First-principles data

compound	case	method	remark	result
indium gallium oxide (amorphous, 1 In per 1 Ga)	O atom (bonded to 1 In and 2 Ga at 1.86 to 2.33 Å), defect-free, quenched sample 6	HSE06 on r2SCAN geometries	such values missed their lab check; a learned potential made the glass	electric quadrupole coupling constant C_Q of the O-17 nucleus 5.29 MHz
amorphous indium gallium zinc oxide with an atomic ratio of In:Ga:Zn = 1:3:6	O atom (bonded to 3 Zn; 2.77 Å from the defect) at an O vacancy holding one H (charge -1; as H on metal; the missing O was bonded to 4 Zn; nearest metals Zn at 1.6 Å, Zn at 1.8 Å, Zn at 1.8 Å, Zn at 2.3 Å and Zn at 3.1 Å)	LAK on r2SCAN geometries	such values missed their lab check; a learned potential made the glass; metals trap two of the electrons, and in HSE06 such forms are almost never as stable as charge +1	electric quadrupole coupling constant C_Q of the O-17 nucleus 2.53 MHz
indium gallium oxide (amorphous, 1 In per 5 Ga)	O atom (bonded to 3 Ga; 3.70 Å from the defect) at interstitial H (charge +1; as a hydroxyl; nearest metals Ga at 2.4 Å, Ga at 2.6 Å, Ga at 2.7 Å, In at 2.8 Å and In at 2.9 Å)	LAK on r2SCAN geometries	such values missed their lab check; a learned potential made the glass	electric quadrupole coupling constant C_Q of the O-17 nucleus 5.01 MHz
amorphous Ga-Zn oxide (Ga:Zn = 1:5)	O atom (bonded to 1 Ga and 3 Zn at 1.93 to 2.07 Å), defect-free, quenched sample 3	r²SCAN	such values missed their lab check; a learned potential made the glass	electric quadrupole coupling constant C_Q of the O-17 nucleus -2.48 MHz; electric-field-gradient (EFG) asymmetry η 0.10
indium zinc oxide (amorphous, 1 In per 3 Zn)	O atom (bonded to 4 Zn; 3.41 Å from the defect) at an O vacancy (charge 0; the missing O was bonded to 1 In and 3 Zn; nearest metals Zn at 1.6 Å, Zn at 1.8 Å, Zn at 1.8 Å, In at 2.6 Å and Zn at 3.1 Å)	HSE06 on r2SCAN geometries	such values missed their lab check; a learned potential made the glass	electric quadrupole coupling constant C_Q of the O-17 nucleus -2.13 MHz
amorphous In-Ga-Zn oxide (In:Ga:Zn = 2:3:1)	O atom (bonded to 2 Ga; to 2 In and 1 Ga without the defect; 1.82 Å from the defect) at an O vacancy (charge +2; the missing O was bonded to 2 Ga and 1 Zn; nearest metals Ga at 1.7 Å, Ga at 2.3 Å, Zn at 2.5 Å, Ga at 3.4 Å and Zn at 3.7 Å)	r²SCAN	such values missed their lab check; a learned potential made the glass; includes a lasting rearrangement of the glass; the sign means little, as η is near 1	electric quadrupole coupling constant C_Q of the O-17 nucleus 6.10 MHz; electric-field-gradient (EFG) asymmetry η 0.92
amorphous Ga-Zn oxide (Ga:Zn = 2:1)	O atom (bonded to 3 Ga at 1.82 to 1.92 Å), defect-free, quenched sample 3	r²SCAN	such values missed their lab check; a learned potential made the glass	electric quadrupole coupling constant C_Q of the O-17 nucleus 5.63 MHz; electric-field-gradient (EFG) asymmetry η 0.33
gallium zinc oxide (amorphous, 5 Ga per 1 Zn)	O atom (bonded to 3 Ga; 3.25 Å from the defect) at an O vacancy (charge 0; the missing O was bonded to 3 Ga; nearest metals Ga at 1.5 Å, Ga at 1.6 Å, Ga at 2.3 Å, Ga at 3.4 Å and Ga at 3.4 Å)	HSE06 on r2SCAN geometries	such values missed their lab check; a learned potential made the glass	electric quadrupole coupling constant C_Q of the O-17 nucleus 5.21 MHz
indium gallium oxide (amorphous, 1 In per 2 Ga)	O atom (bonded to 1 In and 2 Ga at 1.84 to 2.14 Å), defect-free, quenched sample 4	HSE06 on r2SCAN geometries	such values missed their lab check; a learned potential made the glass	electric quadrupole coupling constant C_Q of the O-17 nucleus 5.43 MHz
a-InGaZnO4 (cooling rate 3 K/ps)	O atom (bonded to 2 In and 2 Zn; 3.08 Å from the defect) at an O vacancy with one H 3.4 Å away (charge -1; as H on metal; the missing O was bonded to 2 Ga and 2 Zn; the metals nearest to the vacant site are Zn at 1.3 Å, Zn at 1.6 Å, Ga at 2.3 Å, In at 2.8 Å and Ga at 3.2 Å)	r²SCAN	such values missed their lab check; a learned potential made the glass; it may ionize in a larger cell; metals trap two of the electrons, and in HSE06 such forms are almost never as stable as charge +1; the sign means little, as η is near 1	electric quadrupole coupling constant C_Q of the O-17 nucleus 2.62 MHz; electric-field-gradient (EFG) asymmetry η 0.99
indium zinc oxide (amorphous, 1 In per 5 Zn)	O atom (bonded to 4 Zn; 3.65 Å from the defect) at an O vacancy (charge +2; the missing O was bonded to 4 Zn; nearest metals Zn at 1.7 Å, Zn at 2.4 Å, Zn at 2.7 Å, Zn at 2.9 Å and In at 3.1 Å)	r²SCAN	such values missed their lab check; a learned potential made the glass; includes a lasting rearrangement of the glass; the sign means little, as η is near 1	electric quadrupole coupling constant C_Q of the O-17 nucleus 1.63 MHz; electric-field-gradient (EFG) asymmetry η 0.91
amorphous indium gallium zinc oxide with an atomic ratio of In:Ga:Zn = 1:2:1	O atom (neighbours Ga at 1.89 Å (which has 4 O), Ga at 1.94 Å (5 O), Ga at 1.95 Å (4 O); 3.29 Å from the defect) at an O vacancy (charge +2; the missing O was bonded to 1 In and 2 Ga; nearest metals Ga at 2.1 Å, Ga at 2.3 Å, In at 3.2 Å, In at 3.4 Å and Ga at 3.5 Å)	LAK on r2SCAN geometries	such values missed their lab check; a learned potential made the glass; the structure isn't a minimum in HSE06; includes a lasting rearrangement of the glass	electric quadrupole coupling constant C_Q of the O-17 nucleus 5.47 MHz; electric-field-gradient (EFG) asymmetry η 0.51
amorphous indium gallium zinc oxide with an atomic ratio of In:Ga:Zn = 5:1:6	O atom (bonded to 1 In, 1 Ga and 2 Zn; 3.09 Å from the defect) at an O vacancy (charge +2; the missing O was bonded to 4 Zn; nearest metals Zn at 2.0 Å, Zn at 2.1 Å, Zn at 2.1 Å, Zn at 2.3 Å and Ga at 3.3 Å)	r²SCAN	such values missed their lab check; a learned potential made the glass; the sign means little, as η is near 1	electric quadrupole coupling constant C_Q of the O-17 nucleus -2.31 MHz; electric-field-gradient (EFG) asymmetry η 0.90
gallium zinc oxide (amorphous, 1 Ga per 2 Zn)	O atom (bonded to 1 Ga and 2 Zn; 3.74 Å from the defect) at an O vacancy holding two H (charge +2; as one H on metal and a hydroxyl; the missing O was bonded to 1 Ga and 3 Zn; nearest metals Ga at 1.7 Å, Zn at 2.1 Å, Zn at 2.3 Å, Zn at 2.9 Å and Ga at 3.4 Å)	HSE06 on r2SCAN geometries	such values missed their lab check; a learned potential made the glass	electric quadrupole coupling constant C_Q of the O-17 nucleus 4.71 MHz
non-crystalline In2O3	O atom (bonded to 4 In; 3.88 Å from the defect) at interstitial H (charge -1; as a hydroxyl; nearest metals In at 2.4 Å, In at 2.5 Å, In at 2.7 Å, In at 2.9 Å and In at 2.9 Å)	r²SCAN	such values missed their lab check; a learned potential made the glass; it may ionize in a larger cell; metals trap two of the electrons, and in HSE06 such forms are almost never as stable as charge +1; includes a lasting rearrangement of the glass	electric quadrupole coupling constant C_Q of the O-17 nucleus 3.09 MHz; electric-field-gradient (EFG) asymmetry η 0.59
amorphous indium gallium zinc oxide with an atomic ratio of In:Ga:Zn = 3:2:1	O atom (bonded to 2 In and 2 Ga; 3.85 Å from the defect) at an O vacancy holding one H (charge -1; as H on metal; the missing O was bonded to 2 In and 1 Ga; nearest metals Ga at 1.7 Å, In at 1.8 Å, In at 2.2 Å, Ga at 3.1 Å and Ga at 3.4 Å)	r²SCAN	such values missed their lab check; a learned potential made the glass; it may ionize in a larger cell; metals trap two of the electrons, and in HSE06 such forms are almost never as stable as charge +1	electric quadrupole coupling constant C_Q of the O-17 nucleus -2.05 MHz; electric-field-gradient (EFG) asymmetry η 0.59